Within PET-MAD-S 1.6 (machine-learned potential), Hg₆S₅Se (#156) is found to have a lowest optical phonon frequency at Γ (imaginary shown as negative) of 14.57 cm^-1.
Within PET-OMAD-S (machine-learned potential), CdTe (uniaxial strain ∥ [001]: +1%, transverse dimensions constant) is found to have a lowest optical phonon frequency at Γ (imaginary shown as negative) of 140.7 cm^-1.
ZrNbCN (#123) (+2.4% (001) biaxial strain) was studied in PET-OMat-S (machine-learned potential), where its lowest optical phonon frequency at Γ (imaginary shown as negative) equals 188.5 cm^-1.
Ti₃Co₃Ge₂Si (#174) was studied in MACE-MPA-0 (machine-learned potential), where its lowest optical phonon frequency at Γ (imaginary shown as negative) equals 83.87 cm^-1.
Within PBEsol, α-NaAlO2 (R-3m) is found to have a lowest optical phonon frequency at Γ (imaginary shown as negative) of 197.7 cm^-1.
Within SevenNet-0 (machine-learned potential), Sr₂HfTiO₆ (#38) (relaxed from orthorhombic Amm2) is found to have a lowest optical phonon frequency at Γ (imaginary shown as negative) of 68.92 cm^-1.
cubic antiperovskite Ba₃NSb (#221) was studied in PBEsol, where its lowest optical phonon frequency at Γ (imaginary shown as negative) equals -171.6 cm^-1.
3C-SiC (F-43m) (-1.5% biaxial strain in the (110) plane) was studied in PBEsol, where its lowest optical phonon frequency at Γ (imaginary shown as negative) equals 798.7 cm^-1, its relative permittivity εr (electronic contribution, averaged over directions) equals 7.012 and its n_avg (long-wavelength limit, mean over directions) equals 2.648. Experiment gives unstrained SiC (3C, F-43m) an electronic permittivity of 6.5 and a refractive index of 2.639 (at 633 nm, 300 K, electro-optic coefficient measurement).
Within Stillinger-Weber (force field), Hg5S4Se (Cm) is found to have a lowest optical phonon frequency at Γ (imaginary shown as negative) of 53.10 cm^-1.
Within PBEsol, Zr₂CP (#123) is found to have a lowest optical phonon frequency at Γ (imaginary shown as negative) of 123.0 cm^-1.
Within PET-MAD-S 1.6 (machine-learned potential), Ca2AsF (P-3m1) is found to have a lowest optical phonon frequency at Γ (imaginary shown as negative) of -151.1 cm^-1.
MgCdZn₂O₄ (#38) (uniaxial strain ε = +1.6% along [010]) was studied in PBEsol, where its lowest optical phonon frequency at Γ (imaginary shown as negative) equals 47.08 cm^-1.
Within PBEsol, Li₂AgSbBr₆ (#225) is found to have a lowest optical phonon frequency at Γ (imaginary shown as negative) of -169.5 cm^-1.
Co₃Ni₂Si₁₀ (#12) was studied in LDA, where its lowest optical phonon frequency at Γ (imaginary shown as negative) equals 131.1 cm^-1.
Within PBEsol, PbSnTi2O6 (P4/mmm) is found to have a lowest optical phonon frequency at Γ (imaginary shown as negative) of -170.0 cm^-1.
Within r2SCAN, wurtzite CdS (P63mc) is found to have a lowest optical phonon frequency at Γ (imaginary shown as negative) of 42.38 cm^-1, a relative permittivity εr (electronic contribution, averaged over directions) of 5.400 and a n_avg (long-wavelength limit, mean over directions) of 2.324. In the lab, CdS (P63mc) shows an electronic permittivity of 5.2 (wurtzite, 298 K) and a refractive index of 2.506 (greenockite, at 589 nm, anisotropic crystal).
GaBNAs (#160) was studied in LDA, where its lowest optical phonon frequency at Γ (imaginary shown as negative) equals 130.8 cm^-1.
AgAlTe2 (P-3m1) (+1.5% biaxial strain in the (0001) plane) was studied in PET-OMat-S (machine-learned potential), where its lowest optical phonon frequency at Γ (imaginary shown as negative) equals 48.57 cm^-1.
Within PET-OMAD-S (machine-learned potential), CsTi₂CP (#99) is found to have a lowest optical phonon frequency at Γ (imaginary shown as negative) of 57.92 cm^-1.
Within PBEsol, Li₂SeO₄ (#63) is found to have a lowest optical phonon frequency at Γ (imaginary shown as negative) of 75.98 cm^-1, a relative permittivity εr (electronic contribution, averaged over directions) of 2.951 and a n_avg (long-wavelength limit, mean over directions) of 1.718.
Within GFN1-xTB (tight binding), Ga3AlAs4 (P-4m2) (+1% biaxial strain in the (001) plane) is found to have a lowest optical phonon frequency at Γ (imaginary shown as negative) of 55.76 cm^-1.
Y₂ScAlN₄ (#166) was studied in LDA, where its lowest optical phonon frequency at Γ (imaginary shown as negative) equals 106.9 cm^-1.
Sr₂HfZrO₆ (#83) was studied in MACE-MPA-0+D3(BJ) (machine-learned potential), where its lowest optical phonon frequency at Γ (imaginary shown as negative) equals 36.74 cm^-1.
Within MACE-MPA-0 (machine-learned potential), Co₄GeSn (#187) is found to have a lowest optical phonon frequency at Γ (imaginary shown as negative) of -89.07 cm^-1.